First-principles data

r²SCAN gives an unsupported nanowire of diameter 1.36 nm with its axis along [110], made of cubic Al1 Sc1 (space group Pm3̄m) (modeled as a periodic Al₁₈Sc₁₈ cell of 36 atoms) (remark: magnetic here, unlike the bulk, perhaps spuriously; functionals differ widely on its moments) a max. site magnetic moment of 0.54 μ_B, an algebraically smallest magnetic moment on any atom (largest moment defined as positive) of -0.54 μ_B and a Σμ_i over all atoms in the 36-atom cell of 0.36 μ_B.
PBEsol with a finer k-mesh on r²SCAN+rVV10 geometries gives the short-circuited TaN(111)/Pca2_1-Hf₀.₅Zr₀.₅O₂(001)/TaN(111) heterostructure with each electrode terminated by its Ta plane (8 cation planes thick, ordered alloy, rock-salt TaN strained to fit the film, abrupt single-domain model, polarization counted from cubic fluorite, with 1/2 O added and 1/2 H added for each outermost cation at its top interface, at the bottom electrode) (remark: the same calculation in r2SCAN+rVV10 missed its lab check; an electrode reconstructed; a band edge may be pinned at the Fermi level; includes any change in the interface's bonding) a change in electron Schottky barrier height on polarization reversal (P away from minus toward the electrode) of -0.72 eV.
rev-vdW-DF2 predicts that cyclic CH(CH₃)CH₂CH₂CH₂CH₂ adsorbed on the Ir(100) surface (remark: this method missed its lab check) has a binding energy to the surface (negative if bound) of -0.83 eV and a formation energy relative to CH₄(g) and H₂(g) of 3.17 eV.
r²SCAN gives a pair made of antisite carbon on the silicon sublattice and a substitutional chlorine impurity at the carbon site in 4H-carborundum (at the h site of C and the k site of Si, spin moment 0 μB in charge state +1 and 1 μB in charge state 0) (remark: depends on the cell's size; from an extrapolated curve; such values missed their lab check) an E_rel (q = 0, from the q = +1 geometry) of 0.55 eV and a S_HR in charge state 0, from the geometry of charge state +1 of 11.